Calculations on F segregated at the Σ7 (321)[-111] symmetric tilt grain boundary in fcc Cu (one impurity atom per 0.96 nm²) with RPBE (remark: only its sign in r2SCAN was checked against measurements) yield a Rice-Wang change in the work of separation per solute atom (negative if embrittling) (solute left where the cleavage finds it) of -1.64 eV.